* cubic BeTe(110)/orthorhombic LaInO3(110) heterostructure, fit 2: r2SCAN+rVV10 with HSE06 band edges valence-band offset (BeTe minus LaInO3) 2.39 eV, conduction-band offset (BeTe minus LaInO3) 0.425 eV
* cubic NdZn(100) on an orthorhombic Sb2S3(100) substrate: r2SCAN+rVV10 (remark: this method failed a lab check: work of separation) ideal work of separation (W_sep) 1.61 J/m2
* orthorhombic NaAlF4(010)/cubic PbS(110) heterostructure: r2SCAN+rVV10 with HSE06 band edges valence-band offset (NaAlF4 minus PbS) -5.63 eV, conduction-band offset (NaAlF4 minus PbS) 3.22 eV
* tetragonal Tb2O2Te(103) on a cubic CaF2(110) substrate, fit 2: r2SCAN+rVV10 ideal work of separation (W_sep) 0.702 J/m2, minimum distance across the interface d_min 2.22 angstrom, dipole potential step across the interface 1.80 eV
* Fm-3m Cu(111) on P-3m1 Nd2O3(0001): r2SCAN+rVV10 minimum distance across the interface d_min 2.15 angstrom, dipole potential step across the interface 1.66 eV
* Mo(110) on YTaO4(010) (M′-fergusonite structure): r2SCAN+rVV10 (remark: this method failed a lab check: a work of adhesion's change between two substrates) separation work 1.37 J/m2, work of adhesion (capped at twice the metal surface energy) 1.37 J/m2, contact angle 126 degrees
* cubic AgBr(110)/tetragonal SnO2(110) heterostructure, fit 3: r2SCAN+rVV10 with HSE06 band edges valence-band offset (AgBr minus SnO2) 2.42 eV, conduction-band offset (AgBr minus SnO2) 1.51 eV
* cubic CdS(100) on a cubic MgO(100) substrate: r2SCAN+rVV10 ideal work of separation (W_sep) 0.657 J/m2, minimum distance across the interface d_min 2.32 angstrom, dipole potential step across the interface 0.682 eV
* tetragonal MgF2(100) on an orthorhombic K2SO4(001) substrate: r2SCAN+rVV10 ideal work of separation (W_sep) 0.443 J/m2, minimum distance across the interface d_min 2.06 angstrom, dipole potential step across the interface 2.70 eV
* monoclinic NbAs2(10-1) on an orthorhombic Ca3VN3(010) substrate: r2SCAN+rVV10 minimum distance across the interface d_min 2.93 angstrom, dipole potential step across the interface 2.65 eV
* tetragonal CoPt(100) on an orthorhombic PtO2(100) substrate: r2SCAN+rVV10 (remark: this method failed a lab check: work of separation) ideal work of separation (W_sep) 3.15 J/m2
* tetragonal Sn(110) on a trigonal Ta2C(0001) substrate, fit 2: r2SCAN+rVV10 ideal work of separation (W_sep) 3.24 J/m2, minimum distance across the interface d_min 2.86 angstrom, contact potential difference V_CPD -0.555 eV
* film of trigonal Ag2F(01-11) on cubic CdSe(110): r2SCAN+rVV10 with HSE06 band edges (remark: this method failed a lab check: a barrier's change between two metals on one substrate) n-type barrier height -0.0669 eV, p-type barrier height 1.46 eV
* P-62m Pd2Si(11-21) on F-43m CdSe(110): r2SCAN+rVV10 with HSE06 band edges (remark: this method failed a lab check: a barrier's change between two metals on one substrate) n-type barrier height 0.0400 eV, p-type barrier height 1.35 eV
* P63/mmc Hf(0001) on I4/m Nb5Se4(110): r2SCAN+rVV10 ideal work of separation (W_sep) 2.43 J/m2, minimum distance across the interface d_min 2.59 angstrom, contact potential difference V_CPD 0.844 eV
* tetragonal MnPd(101) on an orthorhombic MgB4(001) substrate: r2SCAN+rVV10 (remark: this method failed a lab check: work of separation) ideal work of separation (W_sep) 3.41 J/m2
* ZrSiO4(101)–Sb(0001) interface: r2SCAN+rVV10 (remark: this method failed a lab check: a work of adhesion's change between two substrates) separation work 0.430 J/m2, work of adhesion (capped at twice the metal surface energy) 0.434 J/m2, contact angle 63.6 degrees
* film of tetragonal MoSi2(001) on trigonal BaMg2As2(0001), fit 2: r2SCAN+rVV10 with HSE06 band edges (remark: this method failed a lab check: a barrier's change between two metals on one substrate) n-type barrier height 0.594 eV, p-type barrier height 0.980 eV
* PdSi on AlGaSb2(001): r2SCAN with HSE06 band edges (remark: this method failed a lab check: a barrier's change between two contacts on one III–V crystal; this method failed a lab check: a barrier's change between two nitrides or other such compounds on Si or Ge) n-type barrier height 0.445 eV, p-type barrier height 0.403 eV
* monoclinic TiS3(101)/tetragonal Bi2O2Se(101) heterostructure, fit 2: r2SCAN+rVV10 with HSE06 band edges valence-band offset (TiS3 minus Bi2O2Se) -0.446 eV, conduction-band offset (TiS3 minus Bi2O2Se) -0.308 eV
* InxAl1−xAs (x = 0.5)/HgxCd1−xS (x = 0.1875) heterostructure on a (110) Hg0.3125Cd0.6875S substrate: HSE06 + SOC valence-band offset (In0.5Al0.5As minus Hg0.1875Cd0.8125S) 0.977 eV, computed Eg(In0.5Al0.5As) 1.40 eV, computed Eg(Hg0.1875Cd0.8125S) 1.73 eV
* cubic HfN(100) on a cubic TaN(100) substrate: r2SCAN+rVV10 ideal work of separation (W_sep) 3.57 J/m2, minimum distance across the interface d_min 2.16 angstrom, contact potential difference V_CPD -0.901 eV
* F-43m ZnTe(111)A on R-3m Bi2Te2Se(0001), fit 2: r2SCAN+rVV10 ideal work of separation (W_sep) 0.352 J/m2, minimum distance across the interface d_min 2.98 angstrom, dipole potential step across the interface 0.362 eV
* NiTi on amorphous HfO2: r2SCAN with HSE06 band edges (remark: a learned potential made the glass; doubtful) p-type barrier height 4.25 eV
* orthorhombic ScAlN2(100) [wurtzite (11-20)]/orthorhombic BiNbO4(010) heterostructure: r2SCAN+rVV10 with HSE06 band edges valence-band offset (ScAlN2 minus BiNbO4) 1.97 eV, conduction-band offset (ScAlN2 minus BiNbO4) 2.04 eV
* cubic CoO(100)/cubic InP(100) heterostructure: r2SCAN+rVV10 with HSE06 band edges valence-band offset (CoO minus InP) -0.538 eV, conduction-band offset (CoO minus InP) 1.69 eV
* film of tetragonal RuO2(110) on orthorhombic CaSc2O4(001): r2SCAN+rVV10 with HSE06 band edges (remark: this method failed a lab check: a barrier's change between two metals on one substrate) n-type barrier height 3.47 eV, p-type barrier height 1.73 eV
* cubic LuN(100) on a hexagonal WSe2(0001) substrate: r2SCAN+rVV10 ideal work of separation (W_sep) 0.540 J/m2, minimum distance across the interface d_min 3.12 angstrom, dipole potential step across the interface -0.357 eV
* CrPt on amorphous ZrO2: r2SCAN with HSE06 band edges (remark: a learned potential made the glass; doubtful) p-type barrier height 3.50 eV
* film of cubic Ag(100) on hexagonal CuAlO2(10-10): r2SCAN+rVV10 with HSE06 band edges (remark: this method failed a lab check: a barrier's change between two metals on one substrate) n-type barrier height 1.20 eV, p-type barrier height 2.31 eV
* film of hexagonal Zr(0001) on cubic SrZrO3(100), fit 3: r2SCAN+rVV10 with HSE06 band edges (remark: this method failed a lab check: a barrier's change between two metals on one substrate) n-type barrier height 1.16 eV, p-type barrier height 3.69 eV
* cubic MgPd(100) on a cubic TaN(100) substrate, fit 2: r2SCAN+rVV10 ideal work of separation (W_sep) 2.27 J/m2, minimum distance across the interface d_min 2.25 angstrom, contact potential difference V_CPD 1.45 eV